Task: estimate the optB88-vdW//rev-vdW-DF2 result for CH2N* dissociation to CH2* + N* at the (10-15) surface of ruthenium (remark: the same calculation in rev-vdW-DF2 missed its lab check).
Answer: activation barrier from the adsorbed reactant 0.89 eV

Task: estimate the rev-vdW-DF2 result for MoO2Cl* dissociation to MoOCl* + O* at the (111) surface of molybdenum (remark: this method missed its lab check).
Answer: activation barrier from the adsorbed reactant 0.93 eV